formula & symmetry & theory & volume [A^3/atom] \\
\hline
NbPt₃S₃Se₅ & P3m1 & rVV10 & 21 \\